PbGe2C (P3m1), (0001) biaxial strain, ε∥ = -3%, ε⊥ = 0 by rev-vdW-DF2 -> mean nearest-neighbour (NN) spacing 2.187 Å, minimum first-shell coordination distance d_min of Pb 2.871 Å, maximum first-shell Pb–neighbour separation r_max 3.145 Å
Tl3NbSe4 (I-43m), on the lattice of Tl3VSe4 by PBE -> mean nearest-neighbour (NN) spacing 2.720 Å, avg. NN distance at the Nb site (4 neighbors) 2.414 Å
WMoAl10 (P312), +6.75% shear, axes [11-20] and [1-100] by PBE -> mean nearest-neighbour (NN) spacing 2.739 Å, minimum first-shell coordination distance d_min of Mo 2.740 Å, maximum first-shell Mo–neighbour separation r_max 2.935 Å
TiWO5 (Amm2), (010) biaxial strain, ε∥ = +3%, ε⊥ = 0 by LDA -> mean nearest-neighbour (NN) spacing 1.905 Å, minimum first-shell coordination distance d_min of O 1.819 Å, maximum first-shell O–neighbour separation r_max 2.029 Å
α-GeTe (R3m), (10-10) biaxial strain, ε∥ = -2.4%, ε⊥ = 0 by PBEsol -> mean nearest-neighbour (NN) spacing 2.803 Å, minimum first-shell coordination distance d_min of Te 2.803 Å, maximum first-shell Te–neighbour separation r_max 3.054 Å
Ba2Cd2BiAsF2 (P4mm), (001) biaxial strain, ε∥ = +1%, ε⊥ = 0 by PBE -> mean nearest-neighbour (NN) spacing 2.800 Å, minimum first-shell coordination distance d_min of Bi 3.016 Å, maximum first-shell Bi–neighbour separation r_max 3.016 Å
MgNbPBr (Pmm2), in the unit cell of MgVPBr by PBEsol -> mean nearest-neighbour (NN) spacing 2.436 Å, avg. NN distance at the Nb site (4 neighbors) 2.513 Å
Cu7In3 (C2), +2% uniaxial strain along [010], other dimensions held by PBE -> mean nearest-neighbour (NN) spacing 2.654 Å, minimum first-shell coordination distance d_min of In 2.676 Å, maximum first-shell In–neighbour separation r_max 3.002 Å